DFT results

According to r²SCAN, a neutral O vacancy in LiMn3O6 [No. 141] (O-rich) has an E_f of 2.43 eV.
At the r²SCAN level, Pb2PtO6 [No. 58] shows a V/N of 13.9 Å³/atom.
At the r²SCAN level, Ga2SiS [I-42d] shows a high-frequency dielectric constant ε∞ (r2SCAN) of 10.20.
According to r²SCAN+rVV10, an ordered Cs0.25K0.75(10-11) slab [No. 194] has a surface formation energy of 0.13 J/m².
According to r²SCAN, an interstitial O atom in Rh7B3 [No. 186] has a binding energy of a single interstitial O atom of -0.19 eV, an effective volume of one added oxygen atom of 12.1 Å^3 and a M_tot(host cell + one O atom) − M_tot(host cell) of 0.00 μB.
At the r²SCAN level, Th2C [No. 227] shows a mass density of 10.54 g/cc, a signed distance to the hull of all other phases (positive above) of 51 meV per atom, an atomization energy per atom of 6.75 eV/atom and an electronic density of states at the Fermi level N(EF) of 0.84 per eV per atom.
According to DD-r²SCANH, Li2Ti3O7 (lithium trititanate) [No. 11] has a minimum direct energy gap less the fundamental gap with the dielectric-dependent hybrid DD-r²SCANH of 0.05 eV.
At the r²SCAN level, Pd4Au3Al [I4/mmm] shows a magnetic moment of 0.00 μB per atom.
According to r²SCAN+rVV10, a Ni2C6P2O9(100) slab [No. 215] (non-spin-polarized) has an ionization energy of 6.64 eV.
According to r²SCAN, the (118) surface of TiCu2P [I41/amd] has a surface formation energy of 1.46 J/m².
According to r²SCAN, NaRe2O6 [P4/mmm] has a formation enthalpy of -1.84 eV/atom.
According to r²SCAN, Hf2N (dihafnium nitride) [No. 58] (non-spin-polarized) has a V/N of 15.3 Å³/atom.
At the r²SCAN+rVV10 level, Rb2Ca2Si3O9 [No. 7] shows a formation enthalpy of -3.04 eV/atom.
At the r²SCAN+U+rVV10 level, the (0001) surface of K3Mo2Cl9 [P63/m] shows a surface formation energy of 0.19 J/m².
According to HSE06, Ba8La15TiO32 [C2/m] has a calculated band gap of 2.07 eV.
At the r²SCAN level, YTa7O19 (yttrium heptatantalate) [No. 188] shows a mass density of 8.29 g/cc, a signed distance to the hull of all other phases (positive above) of -4 meV per atom and an atomization energy per atom of 7.41 eV/atom.